Simulation summary

Compound  Symmetry  System  Functional  Remark  Result
ZrTiSe4  P2/m  -2% biaxial strain in the (001) plane  HSE06+D3(BJ)  -  calculated band gap 0.00 eV
Au4S3  I4_1/amd  -  PET-OMat-S (machine-learned potential)  -  elastic constant C11 80.47 GPa; elastic constant C12 37.71 GPa; elastic constant C13 63.98 GPa; elastic constant C33 124.2 GPa; elastic constant C44 -2.44 GPa
Mn3FeNi2  P4/mmm  -  MEAM (force field)  -  lowest optical phonon at the zone centre (negative if imaginary) 131.8 cm⁻¹
Gd2AgZn  P4/mmm  under biaxial strain of -1% in the (001) plane  HSE06  -  density of states within about 0.2 eV of the Fermi level 0.554 states/eV per atom; spin polarisation near the Fermi level 13.89 %; largest spin moment on one atom 7.347 μB; energy relative to the unstrained cell 1.418 meV/atom; mean in-plane stress, positive in tension -0.913 GPa
C16H30Si2  P-1  at 1.5 GPa  rVV10  doubtful: the cell isn't fully relaxed; without LO-TO splitting  highest zone-center phonon 3061 cm⁻¹
BaPbHgO2I2  Cm  -  GW (G0W0 from r²SCAN)  -  calculated band gap 3.81 eV
manganese mononitride (MnN)  I4/mmm  under biaxial strain of +1% in the (001) plane  LDA  -  volume 8.2 Å³ per atom
Hf4O  Pm-3m  -  r2SCAN  -  calculated band gap 0.00 eV
Ti6CoPd  Pm-3  -  MACE-MPA-0 (machine-learned potential)  -  volume 15.4 Å³ per atom
HfMo2N2  Immm  -  r²SCAN+SOC  -  density of states within about 0.2 eV of the Fermi level 0.427 states/eV per atom
WPO5  C2/c  -  r2SCAN  -  density of states within about 0.4 eV of the Fermi level 0.398 states/eV per atom
fluorosilane (SiH3F)  P2_1/c  [001]–[010] shear strain: +1.5%  r²SCAN+D4  -  energy relative to the unstrained cell 0.022 meV/atom; shear stress 0.043 GPa